[DD-r2SCAN] α-Al2O3 (space group R-3c), F on O's site next to Zr on Al's site, in its lowest form at each charge (remark: the supercell may bias an open shell's anisotropy; not checked against measurements): strain derivative of the defect formation energy, dE_f/dε, for biaxial tension in the (001) plane, q = -1, EF at the VBM = -592 meV/%, minimum ∂E_form/∂ε over orientations, uniaxial tension along [100] with lateral relaxation, charge state -1, Fermi level at Ev = -256 meV/%, max ∂E_form/∂ε for [100] uniaxial stress, tension positive, maximum taken over orientations, charge state q = -1, εF = VBM = -130 meV/%